DFT results

| Crystal | Case | Theory | Remark | Result |
|---|---|---|---|---|
| amorphous InGaZnO_x (In/Ga/Zn molar ratio 10/1/1) | In atom (neighbours O at 2.07, 2.09, 2.21 and 2.37 Å; H at 1.78 Å; nearest metal Zn at 3.15 Å; 1.78 Å from the defect) at an O vacancy holding two H (charge 0; as two H on metals; the missing O was bonded to 3 In and 1 Zn; nearest metals In at 2.1 Å, In at 2.2 Å, Zn at 2.3 Å, In at 3.1 Å and In at 3.2 Å) | LAK on r2SCAN geometries | such values missed their lab check, which had only other elements; a learned potential made the glass | C_Q (e²qQ/h) of ¹¹⁵In 236 MHz; quadrupole asymmetry parameter η 0.32 |
| the aqueous cleavage of the Si-N bond of SiH3-NHSiH3 (a cluster model of hydrogen-rich nitride or polysilazane) by HF with H3O⁺ | 3 further explicit waters, etchant at 1 mol/L, its parts already together, associative path | ωB97M-V/C-PCM//B3LYP-D4 | this method missed its lab check | G_rel of the reactant complex (RC) at 25 °C, with the infinitely separated reactants set to zero 11.9 kJ/mol; ΔG‡(TS1) vs. separated reactants (Si–F formation + H transfer, 25 °C) 20.5 kJ/mol; Gibbs free energy change for forming the intermediate adduct from the separated reactants at 25 °C -23.5 kJ/mol; G(TS2) − G(separated reactants) for the Si–N bond-breaking step at 25 °C -10.9 kJ/mol; product-complex free energy at 25 °C, referenced to the free reactants -62.1 kJ/mol |
| InGaZnO₄ with an amorphous structure | O atom (neighbours Ga at 1.88 Å (which has 4 O), Zn at 2.03 Å (4 O), In at 2.24 Å (5 O), In at 2.30 Å (5 O); 3.74 Å from the defect) at an O vacancy holding two H (charge +1; as H2; the missing O was bonded to 2 In and 1 Ga; nearest metals In at 2.1 Å, Ga at 2.3 Å, In at 3.0 Å, Ga at 3.7 Å and Ga at 3.8 Å) | r²SCAN | a learned potential made the glass; it may ionize in a larger cell; this form is never the stable one in HSE06 | s-orbital spin population in the atom's PAW sphere 0.007 electrons; p-electron spin moment of the atom within its PAW sphere 0.027 electrons |
| pristine monoclinic HfO₂(1̄11) | F atom (bonded to C; one of 6 alike) of intact adsorbed octafluorocyclobutane, surface coverage 0.76 nm⁻² | r2SCAN+rVV10 | - | length of the F–C bond 1.34 angstrom; z coordinate relative to the highest non-hydrogen atom of the slab without adsorbate 4.2 angstrom |